When tetragonal barium beryllium nitride (BaBe2N2) (space group No. 140) is calculated with r2SCAN+rVV10, the density is 4.57 g/cm³, the energy above competing phases is -108 meV/atom and the cohesive energy is 5.11 eV/atom.
Measurements on NbS2 (phase not stated) find a density of 4.4 g/cm³ and a cohesive energy of 5.68 eV per atom. When 1T-NbS2 (space group P-3m1) is calculated with DFT-PBE, the density is 4.00 g/cm³, the energy above competing phases is 33 meV/atom, the cohesive energy is 5.40 eV/atom and the states at Fermi level is 0.65 per eV per atom.
When ThCr2Si2-type Ir2YSi2 is calculated with DFT (r2SCAN), the density is 10.73 g/cm³, the cohesive energy is 6.72 eV/atom and the states at Fermi level is 0.35 per eV per atom.
When Co2PtCu (space group R-3m) is calculated with DFT (r2SCAN), the density is 12.82 g/cm³, the cohesive energy is 4.87 eV/atom and the states at Fermi level is 0.491 per eV per atom.
When rhombohedral Ba7Al10 intermetallic (space group No. 166) is calculated with DFT-PBE, the density is 3.92 g/cm³, the energy above competing phases is -4 meV/atom, the cohesive energy is 3.04 eV/atom and the states at Fermi level is 0.36 per eV per atom.
We ran r2SCAN+rVV10 on orthorhombic sodium lead chloride (Na2PbCl4) (space group No. 55) and found that its density is 3.62 g/cm³, its energy above competing phases is 57 meV/atom and its cohesive energy is 3.31 eV/atom.
Experimentally, RbCdF3 (Pm-3m) has a density of 4.971 g/cm³ (perovskite (cubic), 298 K, X-ray). We ran DFT (r2SCAN) on cubic perovskite rubidium cadmium fluoride and found that its density is 4.92 g/cm³, its energy above competing phases is -13 meV/atom and its cohesive energy is 3.60 eV/atom.
When orthorhombic ScOF (scandium oxyfluoride) (space group No. 29) is calculated with DFT (r2SCAN), the density is 3.95 g/cm³, the energy above competing phases is 17 meV/atom and the cohesive energy is 6.64 eV/atom.